{"formula": "a-InGaO (In:Ga = 1:2)", "case": "Ga atom (bonded to 5 O; 3.81 Å from the defect) at an O vacancy holding one H (charge +1; as H on metal; the missing O was bonded to 1 In and 3 Ga; nearest metals Ga at 1.9 Å, Ga at 1.9 Å, Ga at 2.4 Å, In at 2.7 Å and Ga at 3.2 Å)", "xc": "r²SCAN", "remark": "not checked against measurements; a learned potential made the glass; without the cell's charged background, about 0.2 eV higher per unit of positive charge; with the core hole its sign may differ", "initial-state chemical shift of the Ga 1s binding energy from its mean in the defect-free film [eV]": 0.16, "ΔE_B(Ga 1s, initial state) with respect to the same site in the defect-free cell [eV]": 0.23}
{"formula": "a-GaZnO (Ga:Zn = 1:1)", "case": "Ga atom (bonded to 4 O; 3.75 Å from the defect) at interstitial H (charge -1; as H on metal; nearest metals Zn at 1.6 Å, Zn at 2.2 Å, Zn at 2.4 Å, Zn at 2.8 Å and Ga at 2.8 Å)", "xc": "r²SCAN", "remark": "not checked against measurements; a learned potential made the glass; usually not the lowest form at this charge; includes a lasting rearrangement of the glass; without the cell's charged background, about 0.2 eV higher per unit of positive charge; with the core hole its sign may differ", "initial-state chemical shift of the Ga 1s binding energy from its mean in the defect-free film [eV]": 0.56, "ΔE_B(Ga 1s, initial state) with respect to the same site in the defect-free cell [eV]": 0.23}
{"formula": "amorphous In-Ga-Zn-O (In:Ga:Zn = 2:3:1)", "case": "Ga atom (bonded to 4 O; to 5 O without the defect; 3.53 Å from the defect) at interstitial H (charge -1; as a hydroxyl; nearest metals In at 2.6 Å, Ga at 2.8 Å, In at 2.9 Å, Ga at 3.0 Å and In at 3.1 Å)", "xc": "r²SCAN", "remark": "not checked against measurements; a learned potential made the glass; metals trap two of the electrons, and in HSE06 such forms are almost never as stable as charge +1; includes a lasting rearrangement of the glass; without the cell's charged background, about 0.2 eV higher per unit of positive charge; with the core hole its sign may differ", "initial-state chemical shift of the Ga 1s binding energy from its mean in the defect-free film [eV]": 0.28, "ΔE_B(Ga 1s, initial state) with respect to the same site in the defect-free cell [eV]": 0.16}
{"formula": "amorphous In-Ga-Zn-O (In:Ga:Zn = 1:4:1)", "case": "Ga atom (bonded to 4 O; to 5 O without the defect; 2.07 Å from the defect) at an O vacancy (charge +2; the missing O was bonded to 1 In and 2 Ga; nearest metals Ga at 2.1 Å, In at 2.1 Å, Ga at 2.6 Å, Ga at 3.0 Å and In at 3.5 Å)", "xc": "r²SCAN", "remark": "not checked against measurements; a learned potential made the glass; without the cell's charged background, about 0.2 eV higher per unit of positive charge; with the core hole its sign may differ", "initial-state chemical shift of the Ga 1s binding energy from its mean in the defect-free film [eV]": -0.23, "ΔE_B(Ga 1s, initial state) with respect to the same site in the defect-free cell [eV]": 0.28}
{"formula": "amorphous In-Ga-Zn oxide (In:Ga:Zn = 10:1:1)", "case": "Ga atom (bonded to 4 O; to 5 O without the defect; 3.19 Å from the defect) at interstitial H (charge -1; as a hydroxyl; nearest metals In at 2.4 Å, In at 2.5 Å, In at 2.7 Å, In at 2.9 Å and Ga at 3.2 Å)", "xc": "r²SCAN", "remark": "not checked against measurements; a learned potential made the glass; it may ionize in a larger cell; metals trap two of the electrons, and in HSE06 such forms are almost never as stable as charge +1; includes a lasting rearrangement of the glass; without the cell's charged background, about 0.2 eV higher per unit of positive charge; with the core hole its sign may differ", "initial-state chemical shift of the Ga 1s binding energy from its mean in the defect-free film [eV]": 0.02, "ΔE_B(Ga 1s, initial state) with respect to the same site in the defect-free cell [eV]": -0.02}
{"formula": "a-GaZnO (Ga:Zn = 1:5)", "case": "Ga atom (bonded to 4 O; 3.77 Å from the defect) at an O vacancy holding two H (charge 0; as two H on metals; the missing O was bonded to 1 Ga and 3 Zn; nearest metals Ga at 1.6 Å, Zn at 2.1 Å, Zn at 2.2 Å, Zn at 3.0 Å and Zn at 3.5 Å)", "xc": "r²SCAN", "remark": "not checked against measurements; a learned potential made the glass; includes a lasting rearrangement of the glass; with the core hole its sign may differ", "initial-state chemical shift of the Ga 1s binding energy from its mean in the defect-free film [eV]": -0.13, "ΔE_B(Ga 1s, initial state) with respect to the same site in the defect-free cell [eV]": -0.05}
{"formula": "a-GaZnO (Ga:Zn = 2:1)", "case": "Ga atom (bonded to 4 O; 3.61 Å from the defect) at an O vacancy (charge +2; the missing O was bonded to 2 Ga and 1 Zn; nearest metals Zn at 2.6 Å, Zn at 3.0 Å, Ga at 3.1 Å, Ga at 3.2 Å and Ga at 3.6 Å)", "xc": "r²SCAN", "remark": "not checked against measurements; a learned potential made the glass; without the cell's charged background, about 0.2 eV higher per unit of positive charge; with the core hole its sign may differ", "initial-state chemical shift of the Ga 1s binding energy from its mean in the defect-free film [eV]": 0.01, "ΔE_B(Ga 1s, initial state) with respect to the same site in the defect-free cell [eV]": 0.20}
{"formula": "amorphous In-Ga-Zn oxide (In:Ga:Zn = 1:2:1)", "case": "Ga atom (with a share of the trapped electrons; neighbours O at 1.84, 1.85 and 2.04 Å; nearest metal In at 2.71 Å; 2.52 Å from the defect) at interstitial H (charge -1; as a hydroxyl; nearest metals Ga at 2.4 Å, Ga at 2.5 Å, In at 3.1 Å, Ga at 3.3 Å and Ga at 3.3 Å)", "xc": "r²SCAN", "remark": "not checked against measurements; a learned potential made the glass; metals trap two of the electrons, and in HSE06 such forms are almost never as stable as charge +1; includes a lasting rearrangement of the glass; without the cell's charged background, about 0.2 eV higher per unit of positive charge; with the core hole its sign may differ", "initial-state chemical shift of the Ga 1s binding energy from its mean in the defect-free film [eV]": -0.03, "ΔE_B(Ga 1s, initial state) with respect to the same site in the defect-free cell [eV]": -0.13}
{"formula": "amorphous InGaZnO₄ cooled from the melt at 3 K/ps", "case": "Ga atom (bonded to 4 O; 3.83 Å from the defect) at an O vacancy with one H 3.4 Å away (charge -1; as H on metal; the missing O was bonded to 2 Ga and 2 Zn; the metals nearest to the vacant site are Zn at 1.3 Å, Zn at 1.6 Å, Ga at 2.3 Å, In at 2.8 Å and Ga at 3.2 Å)", "xc": "r²SCAN", "remark": "not checked against measurements; a learned potential made the glass; it may ionize in a larger cell; metals trap two of the electrons, and in HSE06 such forms are almost never as stable as charge +1; without the cell's charged background, about 0.2 eV higher per unit of positive charge; with the core hole its sign may differ", "initial-state chemical shift of the Ga 1s binding energy from its mean in the defect-free film [eV]": -0.22, "ΔE_B(Ga 1s, initial state) with respect to the same site in the defect-free cell [eV]": -0.10}
{"formula": "a-GaZnO (Ga:Zn = 1:2)", "case": "Ga atom (with a share of the trapped electrons; neighbours O at 1.88, 1.94, 1.96 and 2.11 Å; nearest metal Ga at 2.56 Å; 1.87 Å from the defect) at an O vacancy holding one H (charge -1; as H on metal; the missing O was bonded to 3 Ga; nearest metals Ga at 1.5 Å, Ga at 1.9 Å, Ga at 2.0 Å, Zn at 2.5 Å and Zn at 3.4 Å)", "xc": "r²SCAN", "remark": "not checked against measurements; a learned potential made the glass; it may ionize in a larger cell; metals trap two of the electrons, and in HSE06 such forms are almost never as stable as charge +1; without the cell's charged background, about 0.2 eV higher per unit of positive charge; with the core hole its sign may differ", "initial-state chemical shift of the Ga 1s binding energy from its mean in the defect-free film [eV]": -0.35, "ΔE_B(Ga 1s, initial state) with respect to the same site in the defect-free cell [eV]": -0.31}
{"formula": "amorphous In-Ga-Zn-O (In:Ga:Zn = 3:1:1)", "case": "Ga atom (bonded to 5 O; 3.49 Å from the defect) at an O vacancy with one H 3.6 Å away (charge -1; as H on metal; the missing O was bonded to 2 In and 1 Zn; the metals nearest to the vacant site are In at 1.6 Å, In at 2.1 Å, In at 2.2 Å, Zn at 2.6 Å and Zn at 3.1 Å)", "xc": "r²SCAN", "remark": "not checked against measurements; a learned potential made the glass; it may ionize in a larger cell; metals trap two of the electrons, and in HSE06 such forms are almost never as stable as charge +1; without the cell's charged background, about 0.2 eV higher per unit of positive charge; with the core hole its sign may differ", "initial-state chemical shift of the Ga 1s binding energy from its mean in the defect-free film [eV]": 0.06, "ΔE_B(Ga 1s, initial state) with respect to the same site in the defect-free cell [eV]": 0.04}
{"formula": "amorphous In-Ga-Zn-O (In:Ga:Zn = 2:1:2)", "case": "Ga atom (bonded to 4 O; 3.25 Å from the defect) at an O vacancy (charge +2; the missing O was bonded to 2 In and 1 Ga; nearest metals Ga at 2.0 Å, In at 2.4 Å, In at 2.4 Å, Zn at 3.1 Å and Ga at 3.3 Å)", "xc": "r²SCAN", "remark": "not checked against measurements; a learned potential made the glass; without the cell's charged background, about 0.2 eV higher per unit of positive charge; with the core hole its sign may differ", "initial-state chemical shift of the Ga 1s binding energy from its mean in the defect-free film [eV]": 0.64, "ΔE_B(Ga 1s, initial state) with respect to the same site in the defect-free cell [eV]": 0.17}
{"formula": "amorphous In-Ga-Zn oxide (In:Ga:Zn = 2:1:3)", "case": "Ga atom (bonded to 4 O; 3.06 Å from the defect) at interstitial H (charge -1; as a hydroxyl; nearest metals Zn at 2.3 Å, Zn at 2.4 Å, Zn at 2.5 Å, Zn at 2.6 Å and In at 2.8 Å)", "xc": "r²SCAN", "remark": "not checked against measurements; a learned potential made the glass; metals trap two of the electrons, and in HSE06 such forms are almost never as stable as charge +1; includes a lasting rearrangement of the glass; without the cell's charged background, about 0.2 eV higher per unit of positive charge; with the core hole its sign may differ", "initial-state chemical shift of the Ga 1s binding energy from its mean in the defect-free film [eV]": -0.07, "ΔE_B(Ga 1s, initial state) with respect to the same site in the defect-free cell [eV]": -0.10}
{"formula": "non-crystalline Ga₂O₃", "case": "Ga atom (bonded to 5 O; 2.91 Å from the defect) at an O vacancy holding one H (charge -1; as H on metal; the missing O was bonded to 3 Ga; nearest metals Ga at 2.0 Å, Ga at 2.0 Å, Ga at 2.6 Å, Ga at 2.7 Å and Ga at 3.0 Å)", "xc": "r²SCAN", "remark": "not checked against measurements; a learned potential made the glass; metals trap two of the electrons; without the cell's charged background, about 0.2 eV higher per unit of positive charge; with the core hole its sign may differ", "initial-state chemical shift of the Ga 1s binding energy from its mean in the defect-free film [eV]": -0.10, "ΔE_B(Ga 1s, initial state) with respect to the same site in the defect-free cell [eV]": -0.06}
{"formula": "a-InGaO (In:Ga = 1:5)", "case": "Ga atom (bonded to 5 O; 2.36 Å from the defect) at an O vacancy holding one H (charge +1; as H on metal; the missing O was bonded to 3 Ga; nearest metals Ga at 1.9 Å, Ga at 2.1 Å, Ga at 2.4 Å, Ga at 3.4 Å and Ga at 3.6 Å)", "xc": "r²SCAN", "remark": "not checked against measurements; a learned potential made the glass; includes a lasting rearrangement of the glass; without the cell's charged background, about 0.2 eV higher per unit of positive charge; with the core hole its sign may differ", "initial-state chemical shift of the Ga 1s binding energy from its mean in the defect-free film [eV]": 0.19, "ΔE_B(Ga 1s, initial state) with respect to the same site in the defect-free cell [eV]": 0.51}
{"formula": "amorphous In-Ga-Zn-O (In:Ga:Zn = 5:1:3)", "case": "Ga atom (bonded to 4 O; 3.26 Å from the defect) at an O vacancy holding one H (charge +1; as H on metal; the missing O was bonded to 2 In and 2 Zn; nearest metals Zn at 1.9 Å, Zn at 2.0 Å, In at 2.2 Å, In at 2.4 Å and Ga at 3.3 Å)", "xc": "r²SCAN", "remark": "not checked against measurements; a learned potential made the glass; without the cell's charged background, about 0.2 eV higher per unit of positive charge; with the core hole its sign may differ", "initial-state chemical shift of the Ga 1s binding energy from its mean in the defect-free film [eV]": 0.14, "ΔE_B(Ga 1s, initial state) with respect to the same site in the defect-free cell [eV]": -0.07}